DFT results

NiCu2O4 (space group I41/a); LDA; D(E) averaged from about 0.4 eV below to about 0.4 eV above EF: 0.464 states/eV per atom
AlGaIn₂N₈Sc₄ (space group No. 8); GGA-PBEsol (remark: doubtful); harmonic mean of the directional hole effective masses: 0.484 m_0